First-principles data

non-crystalline In–Ga–Zn oxide with [In]:[Ga]:[Zn] = 2:1:2, O atom (bonded to 2 In and 1 Ga; 2.63 Å from the defect) at interstitial H (charge +1; as a hydroxyl; nearest metals Zn at 2.5 Å, Ga at 2.5 Å, Zn at 2.5 Å, In at 2.7 Å and In at 2.7 Å)
functional: r²SCAN
remark: not checked against measurements; a learned potential made the glass; includes a lasting rearrangement of the glass; without the cell's charged background, about 0.2 eV higher per unit of positive charge; with the core hole its sign may differ
initial-state chemical shift of the O 1s binding energy from its mean in the defect-free film: -0.34 eV
initial-state ΔBE(O 1s) vs. the same atom without the defect: -0.17 eV

amorphous In-Ga oxide (In:Ga = 1:1), Ga atom (bonded to 4 O at 1.84 to 1.87 Å), defect-free, quenched sample 5
functional: r2SCAN with semicore states
remark: such values missed their lab check; a learned potential made the glass
⁷¹Ga quadrupole coupling constant (C_Q): -20.6 MHz

monolayer puckered GeSe (free-standing) containing S_Se
functional: HSE06
remark: such sites, shapes and spins missed their lab check
total spin magnetisation (q = 0): 0.0 μB
d<sub>min</sub>(S–Ge) in charge state 0: 2.39 Å
q<sub>Bader</sub>(S), charge state 0: -0.92 e
total spin magnetisation (q = -2): 0.0 μB
d<sub>min</sub>(S–Ge) in charge state -2: 2.25 Å
q<sub>Bader</sub>(S), charge state -2: -0.81 e

amorphous Ga-Zn oxide (Ga:Zn = 1:1), Zn atom (bonded to 3 O; 3.96 Å from the defect) at an O vacancy (charge +2; the missing O was bonded to 2 Ga and 1 Zn; nearest metals Ga at 2.7 Å, Ga at 3.2 Å, Ga at 3.3 Å, Zn at 3.4 Å and Ga at 3.5 Å)
functional: r²SCAN
remark: such values missed their lab check; a learned potential made the glass; includes a lasting rearrangement of the glass
⁶⁷Zn quadrupolar coupling constant C_Q: 48.1 MHz
quadrupole asymmetry parameter η: 0.83

CO on the fluorinated α-Al<sub>2</sub>O<sub>3</sub> (0001) face with 5.1 on-top F and 5.1 bridging F per square nanometre, coverage 0.73 per nm², intact
functional: ωB97M-V//r2SCAN+rVV10
remark: not checked against measurements
adsorption energy (negative if bound): -0.34 eV

cubic diamond (carbon), complex of substitutional N and substitutional Al, charge -2, Cs symmetry, local vibrational mode: the only one
functional: HSE06 at r2SCAN's lattice
harmonic frequency calculated in the 96-atom host supercell with one k-point: 1553 1/cm

hexagonal lanthanum oxide, complex of Y incorporated on the La sublattice and Al incorporated on the La sublattice, charge +1, spin 1/2, about C1 symmetry, nucleus: Y with 7 O at 2.25 to 2.61 Å, part of the defect, 2.47 Å from the atom with the most spin
functional: DD-PBE0 on HSE06 geometries
remark: a lower, rearranged state exists; the isotropic part lacks core polarization
A<sub>iso</sub>(⁸⁹Y): 6.83 MHz
Y-89 axial HFCC b (A∥ = a<sub>iso</sub> + 2b): 0.18 MHz

clean Al(111), ordered monolayer of the thiol C12H23F3S (R-SH → RS* + ½ H2, R = 12,12,12-trifluorododecyl), 4.84 molecules per nm², 1 per cell
functional: BEEF-vdW on rev-vdW-DF2 geometries
remark: this kind of calculation missed its lab check; such changes were mostly too negative; a thicker slab binds a little more weakly
work function shift relative to the uncoated surface: 0.70 eV

Sc substituting for one Si atom at a depth of 0.5 Å in Si-terminated tetragonal WSi<sub>2</sub>(112), Sc relaxes off the site
functional: RPBE on rescaled rev-vdW-DF2 geometries
remark: the same calculation in rev-vdW-DF2 missed its lab check on pure metals
substitution energy E<sub>sub</sub> (Sc on the Si site, elemental solid reference states): -0.76 eV
ΔE<sub>seg</sub> (this site minus the equivalent site at 4.4 Å depth): -1.88 eV

gas-phase OA reaction Rh(hfac)(CO)<sub>2</sub> + H<sub>2</sub>O ⟶ RhH(hfac)(OH)(CO)<sub>2</sub>, hfac: hexafluoroacetylacetonate
functional: PW6B95-D3(BJ)//ωB97X-D3(BJ)
remark: the same calculation in ωB97M-V missed its lab check on transition metals' reaction enthalpies
ΔH of reaction at 298 K: 120.3 kJ mol⁻¹

4H polytype of SiC (P6₃mc) with zinc substituted for 2.78% of its silicon atoms (1.3×10²¹ dopants per cm³), periodic array of neutral dopants, site beside 4 C (hexagonal), at the undoped r2SCAN lattice, site symmetry 3m, no spin-orbit coupling
functional: LAK on r2SCAN geometries
remark: not checked against measurements; another form is close in energy, and other methods may prefer it; the valence band edge is ill-defined
dopant-induced shift ΔE of the lowest-lying sublevel of the majority-spin valence-band edge: -0.279 eV
spectral weight of the lowest level of the split valence band edge (majority spin): 39 %
doping-induced valence-band-edge shift ΔE<sub>v</sub> for the second-lowest split component (majority spin): 0.220 eV
majority-spin spectral weight of the second-lowest level of the split valence band edge: 58 %

amorphous SiOₓ with x = 1.5 (modelled as Si44O66), one He atom, at one cell's lowest site, centred 3.04 Å from the nearest atom of the undisturbed glass, closest contact He to O 3.04 Å
functional: r2SCAN+rVV10
remark: not checked against measurements; the glass is a bond-switching model
solution energy (relative to the free gas, negative if bound): -0.05 eV
ZPE term in the dissolution energy: 0.02 eV

Si3Ge (P-4m2) with Pb on 1.04% of the Si sites (3.8×10²⁰ cm⁻³), ordered alloy, periodic array of neutral dopants, site beside 2 Si and 2 Ge, at the undoped r2SCAN lattice, site symmetry mm2, no spin-orbit coupling
functional: TASK on r2SCAN geometries
remark: not checked against measurements; another form is close in energy, and other methods may prefer it
E<sub>V</sub>(doped) − E<sub>V</sub>(undoped) with the host cores aligned: 0.039 eV
Bloch character retained by the valence band edge: 96 %
atom-projected weight of Pb at the valence band edge E<sub>V</sub>: 2.8 %
host-core-aligned shift of the conduction band minimum (CBM) with doping: 0.004 eV
remaining spectral weight at the bottom of the conduction band: 99 %
Pb character at the bottom of the conduction band: 0.5 %

indium zinc oxide (amorphous, 1 In per 2 Zn), O atom (neighbours Zn at 2.04 Å (which has 4 O), Zn at 2.09 Å (4 O), In at 2.11 Å (5 O), In at 2.15 Å (6 O)), defect-free, quenched sample 3
functional: LAK ΔSCF on r2SCAN geometries
remark: not checked against measurements; a learned potential made the glass
ΔBE(O 1s) relative to the O mean in the defect-free film: 0.09 eV

gas-phase dissociation Hf(SiH3)(NMe2)3 → Hf(SiH3)(NMe2)2 + NMe2
functional: B2GP-PLYP-D3(BJ)//ωB97X-D3(BJ)
remark: not checked against measurements
BDE(0 K): 4.52 eV

bare cubic TaN(100), distorted, Cl atom (bonded to Ta of the surface) of the adsorbed product of the step MoO2Cl2 → MoO2Cl* + Cl*, coverage 0.65 per nm²
functional: PBEsol ΔSCF on r2SCAN+rVV10 geometries
remark: its lab check passed, but had no case like this; the thin slab distorts; the surface is metastable, as it has a lower form; the program warned about the relaxation's electronic state; the slab is probably too thin, so it may be 0.4 eV off; the product may have lower forms
Cl 2p3/2 core-level binding energy (CLBE, Fermi-level reference, aligned to one measured peak): 198.24 eV

cubic Y2O3 in Ia-3, N on O's site next to a vacancy of Y, charge +1, spin 1/2, on the Y site with 6 O at a mean 2.28 Å, about C1 symmetry, nucleus: O with 4 Y at 2.23 to 2.33 Å, 3.14 Å from the atom with the most spin
functional: HSE06
¹⁷O principal hyperfine coupling constant (smallest in magnitude): -0.79 MHz
oxygen-17 hyperfine interaction tensor eigenvalue with the middle absolute value: -0.80 MHz
principal component of A(¹⁷O) with the largest absolute value: -4.20 MHz
core correction A<sub>1c</sub> to the ¹⁷O Fermi-contact hyperfine coupling: 0.72 MHz

clean Nb(110) surface after uptake of 26.1 H atoms/nm², 0.92 nm² cell
functional: r2SCAN+rVV10
broken backbonds per supercell: 0

non-crystalline In–Ga–Zn oxide with [In]:[Ga]:[Zn] = 2:1:3, O atom (bonded to 2 In, 1 Ga and 2 Zn at 1.97 to 2.58 Å), defect-free, quenched sample 6
functional: LAK on r2SCAN geometries
remark: such values missed their lab check; a learned potential made the glass
C_Q (e²qQ/h) of ¹⁷O: 1.65 MHz

the reaction HfCp2NCl* → HfCp2N* + Cl* on Hf/N-terminated HfN(100)
functional: harmonic transition-state theory on RPBE//rev-vdW-DF2
remark: an adsorbate's ring lies on the surface, and has nearly left its metal
log10 of the reverse reaction rate per site in s⁻¹ at unit coverages and 300 °C: 6.3

CH<sub>3</sub>CC on Co/Si-terminated CoSi<sub>2</sub>(110)
functional: rev-vdW-DF2
shortest C–Si bond length between adsorbate and surface: 1.81 Å
shortest C–Co bond length between adsorbate and surface: 1.91 Å
longest C–C bond in the adsorbed species: 1.51 Å
C–H bond length in the adsorbate: 1.10 Å

h-BN in P63/mmc, Be on B's site next to Si on B's site, at the measured lattice, charge +1, spin 1/2, about C1 symmetry, nucleus: N with 3 B at 1.42 to 1.45 Å, 2.45 Å from the atom with the most spin
functional: DD-PBE0 on HSE06 geometries
¹⁴N Fermi contact hyperfine constant: 1.90 MHz
dipolar hyperfine coupling T of ¹⁴N (A∥ = A<sub>iso</sub> + 2T): 2.66 MHz
C<sub>Q</sub>(¹⁴N): -0.51 MHz
site spin magnetisation (Voronoi-cell integration): 0.051 electrons

amorphous In-Ga oxide (In:Ga = 1:2), O atom (neighbours Ga at 1.85 Å (which has 4 O), Ga at 1.87 Å (4 O), Ga at 2.01 Å (5 O); 1.96 Å from the defect) at an O vacancy with one H 3.4 Å away (charge +1; as H on metal; the missing O was bonded to 1 In and 3 Ga; the metals nearest to the vacant site are Ga at 1.8 Å, Ga at 2.0 Å, Ga at 2.2 Å, In at 2.7 Å and Ga at 3.3 Å)
functional: HSE06 ΔSCF on r2SCAN geometries
remark: not checked against measurements; a learned potential made the glass; without the cell's charged background, about 0.2 eV higher per unit of positive charge
ΔBE(O 1s) relative to the O mean in the defect-free film: 0.69 eV

heavily carbon-doped AlAs (F-43m, 1.4×10²¹ dopant atoms/cm³ on 6.25% of the aluminum sites), periodic array of neutral dopants, at the undoped r2SCAN lattice, no spin-orbit coupling
functional: HSE06 on r2SCAN geometries
remark: not checked against measurements
E<sub>V</sub>(doped) − E<sub>V</sub>(undoped) with the host cores aligned: 0.048 eV
Bloch character retained by the valence band edge: 95 %
atom-projected weight of C at the valence band edge E<sub>V</sub>: 1.2 %
exchange splitting of the valence band maximum (minority minus majority spin): 0.025 eV
host-core-aligned shift of the conduction band minimum (CBM) with doping: -0.012 eV
remaining spectral weight at the bottom of the conduction band: 93 %